## bare W(110) slab, reaction Hf(OtBu)4 → C16H35HfO4* + H* (by C-H scission; Hf(OtBu)4 = tetrakis(tert-butoxo)hafnium) at a full inhibitor layer of (dimethylamino)trimethylsilane (bound by SiMe3(NMe2) → SiC5H14N* + ½ H2; 2.0 per nm²), 1.48 nm² cell, gas at 10 Pa
transition-state theory on r²SCAN+rVV10 results
remark: not checked against measurements; with estimated vibrations
Arrhenius activation energy for reaction from the adsorbed state (250 °C): 1.47 eV
base-10 logarithm of the Arrhenius A factor for reaction from the adsorbed precursor state in s⁻¹ at 250 °C: 9.7
common logarithm of the forward reaction rate coefficient (per second, from the adsorbed state) at 250 °C: -4.4
log10(k<sub>rev</sub>/s⁻¹) at 250 °C: 1.5
log10 of the reactive sticking probability at 250 °C: -18.8

## bare Cu(111) slab, reaction Ru(EtCp)2 → C14H17Ru* + H* (by C-H scission; Ru(EtCp)2 = bis(ethylcyclopentadienyl)ruthenium) at a full inhibitor layer of methanethiol (bound by MeSH → CH3S* + ½ H2; 6.1 per nm²), 1.48 nm² cell, gas at 10 Pa
transition-state theory on optB88-vdW//r²SCAN+rVV10 results
remark: not checked against measurements; an unconfirmed saddle; with estimated vibrations
Arrhenius activation energy for reaction from the adsorbed state (250 °C): 1.96 eV
common logarithm of the forward reaction rate coefficient (per second, from the adsorbed state) at 250 °C: -5.0
log10 of the reactive sticking probability at 250 °C: -15.0

## amorphous Al2O3 with 7.2 OH per nm², reaction Mo(MeCp)(CO)2(NO) → Mo(MeCp)(CO)(NO)* + CO (Mo(MeCp)(CO)2(NO) = dicarbonyl(methylcyclopentadienyl)(nitrosyl)molybdenum) at a full inhibitor layer of (dimethylamino)trimethylsilane (bound by SiMe3(NMe2) + H* → SiC3H9* + C2H7N; 2.7 per nm²), less one molecule per cell,, 1.11 nm² cell, gas at 10 Pa
transition-state theory on r²SCAN+rVV10 results
remark: not checked against measurements; from a constrained structure, not a true saddle; one patch of a glass that a learned potential made; the slab has a lower form; the true top may be higher; with estimated vibrations
Arrhenius activation energy for reaction from the adsorbed state (250 °C): 0.81 eV
base-10 logarithm of the Arrhenius A factor for reaction from the adsorbed precursor state in s⁻¹ at 250 °C: 13.1
common logarithm of the forward reaction rate coefficient (per second, from the adsorbed state) at 250 °C: 5.3
log10(k<sub>rev</sub>/s⁻¹) at 250 °C: 6.6
log10 of the reactive sticking probability at 250 °C: -6.5

## amorphous HfO<sub>2</sub> with 6.7 OH/nm², reaction O-H* + HfCl4 → O-HfCl3* + HCl at a full inhibitor layer of trimethoxy(phenyl)silane (bound by SiPh(OMe)3 + H* → SiC8H11O2* + CH4O; 2.5 per nm²), 1.19 nm² cell, gas at 10 Pa
transition-state theory on rev-vdW-DF2//r²SCAN+rVV10 results
remark: not checked against measurements; an unconfirmed saddle; one patch of a glass that a learned potential made; other bonds change too; with estimated vibrations
Arrhenius activation energy for reaction from the adsorbed state (250 °C): 1.36 eV
common logarithm of the forward reaction rate coefficient (per second, from the adsorbed state) at 250 °C: 0.0
log10(k<sub>rev</sub>/s⁻¹) at 250 °C: 8.8
log10 of the reactive sticking probability at 250 °C: -12.0

## amorphous SiO2 with 4.1 OH per nm², reaction O-H* + Hf(OtBu)4 → O-Hf(OtBu)3* + tBuOH (Hf(OtBu)4 = tetrakis(tert-butoxo)hafnium) at a full inhibitor layer of trimethoxy(propyl)silane (bound by Si(nPr)(OMe)3 + H* → SiC5H13O2* + CH4O; 2.8 per nm²), 1.45 nm² cell, gas at 10 Pa
transition-state theory on ωB97M-V//r²SCAN+rVV10 results
remark: not checked against measurements; from a constrained structure, not a true saddle; one patch of a glass that a learned potential made; the slab has a lower form; with estimated vibrations
Arrhenius activation energy for reaction from the adsorbed state (250 °C): 4.22 eV
common logarithm of the forward reaction rate coefficient (per second, from the adsorbed state) at 250 °C: -31.9
log10 of the reactive sticking probability at 250 °C: -44.1

## bare Ru(0001) slab, reaction Ru(tmm)(CO)3 → Ru(tmm)(CO)2* + CO* (Ru(tmm)(CO)3 = tricarbonyl(trimethylenemethane)ruthenium) at a full inhibitor layer of HCOOH (bound by HCOOH → CHO2* + ½ H2; 7.6 per nm²), less one molecule per cell,, 1.57 nm² cell, gas at 10 Pa
transition-state theory on r²SCAN+rVV10 results
remark: not checked against measurements; from a constrained structure, not a true saddle; the inhibitors move aside, over an unknown barrier; the top may be a constrained point on the way into the layer; with estimated vibrations
Arrhenius activation energy for reaction from the adsorbed state (250 °C): 0.90 eV
base-10 logarithm of the Arrhenius A factor for reaction from the adsorbed precursor state in s⁻¹ at 250 °C: 12.7
common logarithm of the forward reaction rate coefficient (per second, from the adsorbed state) at 250 °C: 4.0
log10(k<sub>rev</sub>/s⁻¹) at 250 °C: 7.4
log10 of the forward rate per site in s⁻¹ at 250 °C, ignoring the reverse reaction: -1.7

## clean (001) surface of C54-type TiSi<sub>2</sub>, reaction Hf(NMe2)4 → Hf(NMe2)3* + NMe2* (Hf(NMe2)4 = tetrakis(dimethylamido)hafnium), 1.57 nm² cell, gas at 10 Pa
transition-state theory on optB88-vdW//r²SCAN+rVV10 results
remark: r2SCAN+rVV10 missed its lab check on sticking probabilities; the slab has a lower form
Arrhenius activation energy for reaction from the adsorbed state (250 °C): 0.64 eV
common logarithm of the forward reaction rate coefficient (per second, from the adsorbed state) at 250 °C: 6.6
log10(k<sub>rev</sub>/s⁻¹) at 250 °C: 4.6
log10 of the forward rate per site in s⁻¹ at 250 °C, ignoring the reverse reaction: 4.1

## bare Pt(111) slab, reaction [C6H7N]* + Ru(tmm)(CO)3 → [C6H7N]Ru(tmm)(CO)2* + CO (Ru(tmm)(CO)3 = tricarbonyl(trimethylenemethane)ruthenium) at a full inhibitor layer of aniline (bound by aniline → aniline*; 1.8 per nm²), 1.67 nm² cell, gas at 10 Pa
transition-state theory on r²SCAN+rVV10 results
remark: not checked against measurements; a spectator ligand has slipped on or left its metal; an unconfirmed saddle; with estimated vibrations
Arrhenius activation energy for reaction from the adsorbed state (250 °C): 0.36 eV
base-10 logarithm of the Arrhenius A factor for reaction from the adsorbed precursor state in s⁻¹ at 250 °C: 13.2
common logarithm of the forward reaction rate coefficient (per second, from the adsorbed state) at 250 °C: 9.8
log10(k<sub>rev</sub>/s⁻¹) at 250 °C: -0.1
log10 of the forward rate per site in s⁻¹ at 250 °C, ignoring the reverse reaction: 2.6